Computed values

α-As$_{2}$Te$_{3}$, substitutional Ru on the As site (RuAs), 4i lattice site, nearest-neighbour shell of 6 Te atoms, mean separation 2.87 Å / DD-RSH-CAM / distance from the Ru atom to its nearest neighbour, Te (charge 0) 2.63 Å / displacement of the Ru atom from the lattice site (charge 0) 0.15 Å / distance from the Ru atom to its nearest neighbour, Te (charge -1) 2.61 Å / displacement of the Ru atom from the lattice site (charge -1) 0.13 Å